Simulation summary

Crystal  Symmetry  Case  Theory  Remark  Result
interstitial Bi atom in organosilicate glass (SiCOH) with 25% CH2 bridges  -  Fermi level at the middle of the band gap  PBEsol on r2SCAN geometries  not checked against measurements; the glass is a bond-switching model  most stable charge state 0.00 e
bare Ru(0001) surface  -  reaction [C5H6O2]H* + Hf(MeCp)2Me(OMe) → [C5H6O2]Hf(MeCp)2(OMe)* + CH4 (Hf(MeCp)2Me(OMe) = methoxo(methyl)bis(methylcyclopentadienyl)hafnium) at a full inhibitor layer of acetylacetone (enol) (bound by Hacac → C5H7O2* + ½ H2; 2.5 per nm²), in-plane cell area 1.57 nm², pressure of the gas 10 Pa  transition-state theory on optB88-vdW//r2SCAN+rVV10  not checked against measurements; with estimated vibrations  log10 of the net turnover frequency in s⁻¹ at 150 °C, neglecting competing reactions -4.0; log10 of the net turnover frequency in s⁻¹ at 250 °C, neglecting competing reactions -4.1; log10 of the net turnover frequency in s⁻¹ at 350 °C, neglecting competing reactions -4.1
W substituting for Ta in amorphous Ta4N  -  mean value over the sites sampled  DFT (r2SCAN)  a learned potential made the glass  W Bader charge -0.38 e; VB(W) 19.3 Å^3; W magmom 0.0 μ_B; nearest-neighbor distance of W 2.13 angstrom
isolated neutral He–Au atom pair  -  ΔE = E_pair − ΣE_atom, lowest electronic state identified  scalar-relativistic MP2  not checked against measurements  potential energy of interaction with the atoms 1.4 Å apart 3.170 eV; potential energy of interaction with the atoms 1.5 Å apart 2.184 eV; potential energy of interaction with the atoms 1.6 Å apart 1.572 eV; potential energy of interaction with the atoms 1.8 Å apart 0.894 eV; potential energy of interaction with the atoms 2 Å apart 0.529 eV; potential energy of interaction with the atoms 2.2 Å apart 0.306 eV
amorphous InGaZnO4 cooled from the melt at 270 K/ps  -  Zn atom (bonded to 4 O; 2.81 Å from the defect) at an O vacancy holding one H (charge -1; as H on metal; the missing O was bonded to 2 In and 2 Zn; nearest metals Zn at 1.9 Å, In at 2.0 Å, In at 2.5 Å, Zn at 2.8 Å and In at 3.5 Å)  HSE06 on r2SCAN geometries  such values missed their lab check; a learned potential made the glass; metals trap two of the electrons, and in HSE06 such forms are almost never as stable as charge +1; includes a lasting rearrangement of the glass  zinc-67 quadrupolar coupling C_Q -10.1 MHz
gaseous Ti(SH)2  -  name: bis(sulfanyl)titanium  binary-encounter-Bethe (BEB) theory on Hartree-Fock orbitals with an ωB97M-V threshold  not checked against measurements; Hartree-Fock's electronic state may differ from DFT's  maximum total EI cross section 12.2 Å²; incident electron energy at maximum ionization cross section 62 eV
pristine RuAl (110) facet  -  surface Ru atom (bonded to 6 Al and 4 Ru, and to I of the adsorbate; 0.1 Å above the adsorbate-free surface's top heavy atom; one of 2 alike) beside reacted HI (split into I (on Ru) and H (on Ru)), adsorbate coverage of 1.00 per nm²  PBEsol ΔSCF on r2SCAN+rVV10 geometries  its lab check passed, but had no case like this; other products may be lower  Ru 3d5/2 BE shift from the substrate signal 0.04 eV
cubic Y2O3  -  Ru atom occupying an Y lattice site, substitutional site 8a, coordination number 6 with O ligands, mean bond length at the site 2.28 Å  r2SCAN with HSE06 band edges  not converged with the cell's size; less sure for a partly filled d or f shell; a charge may not be stable; the carriers may be the host's own; the host's gap may be too narrow  (3+/2+) level relative to the valence band maximum 0.24 eV; (3+/2+) level's depth below the conduction band minimum 5.41 eV
4-atom Ta cluster on α-cristobalite SiO2(101) at 4.9 F nm⁻²  -  unreacted with the surface  rev-vdW-DF2  the same calculation in r2SCAN+rVV10 missed its lab check; rests on an intact structure that is metastable against reacting with the surface  energy of the heaped or upright form less the flat-lying form -1.06 eV
amorphous Si4O5N2  -  one CO molecule, at one cell's bottleneck, in a ring of 6 Si, 1 N and 5 O atoms, centred 1.98 Å from the nearest atom of the undisturbed glass, closest contact C to O 2.39 Å  rev-vdW-DF2 on r2SCAN+rVV10 geometries  not checked against measurements; a learned potential made the glass; for the intact gas, which may also react with the glass; a lower site may be missing  diffusion energy barrier ΔE_diff (top of the easiest pathway through the glass, with the lowest-energy site as zero) 1.85 eV
bare W(110) surface  -  MoCl5 adsorbed on a full inhibitor layer of N,N-dimethylaniline (bound by PhNMe2 → C8H10N* + ½ H2; 2.0 per nm²), 1.48 nm² supercell  r2SCAN+rVV10  the adsorbed precursor is ionized, so this holds only at about one per cell  d(Cl_mol···H_inh), shortest 2.40 angstrom; precursor Mo height above the top non-hydrogen atom of the undisturbed layer 1.9 angstrom; net molecular charge in the adsorbed state (Bader partitioning) -0.99 e
LaF3(0001)  -  ligand transfer F* + SiCl2(CH3)2 → Cl* + SiFCl(CH3)2, which hands Cl to a top La atom (originally bonded to 9 F), 1.33 nm² cell  ωB97M-V//r2SCAN+rVV10  not checked against measurements  pre-reaction adsorption energy, negative for a bound state -0.71 eV
[NbO(C2O4)(OH)2(H2O)]⁻ anion in water  -  octahedral, singlet, ligand bound by 2 carboxyl O; ligand, in any protonation state: oxalate  B3LYP-D4/C-PCM with 12 explicit outer waters  -  ⟨r(Nb–O_carboxyl)⟩ 2.143 angstrom; mean Nb–oxo bond distance 1.742 angstrom; average Nb–OH bond length 1.952 angstrom; average niobium–water bond length 2.351 angstrom; H-bond count with outer waters (solute as donor) 4; number of hydrogen bonds donated to the solute by outer-shell water molecules 7
isolated neutral S–I atom pair  -  collision: head-on, energy: CM frame, electronic state: lowest found  scalar-relativistic ωB97M-V  not checked against measurements  minimum internuclear distance at a collision energy of 1000 eV 0.583 angstrom; minimum internuclear distance at a collision energy of 3000 eV 0.3913 angstrom
zinc-blende InP  F-43m  Li at an interstitial site, charge state +1, free-carrier scattering neglected, defect concentration 1 × 10²⁰ cm⁻³  PBEsol (partly with r2SCAN force constants) + T-matrix and Boltzmann transport  the same calculation in r2SCAN missed its lab check on dopants that give free carriers; the defect's scattering is probably a little low  300 K lattice thermal conductivity with phonon MFPs boundary-limited to 20 nm 3.78 W/(m K); 300 K lattice thermal conductivity with phonon MFPs boundary-limited to 100 nm 8.89 W/(m K); 300 K lattice thermal conductivity with phonon MFPs boundary-limited to 1000 nm 20.4 W/(m K)
gaseous SbH2Ph  -  name: dihydrido(phenyl)antimony  ωB97X-D3(BJ)  -  zero-point energy correction 2.865 eV